Simulation summary

[r2SCAN+rVV10] SiMe3(NHSiMe3) adsorbed on a free monolayer of MoS2, with one top S in 16 missing, adsorbed as the whole molecule, 0.72 per square nanometre: shortest nonbonded distance from adsorbate H to surface S = 2.84 Å